Calculated properties

crystal	space group	case	functional	remark	γ_surf [J m-2]
TaRh2	Cmcm	(001) surface, 7.8 Å film	PET-MAD-S 1.6 (machine-learned potential)	-	2.7
Ag1 As1 O3(110) surface	C2/m	8.2 Å slab	DFT-HSE06	doubtful: it includes the strain energy of another functional's geometry	0.4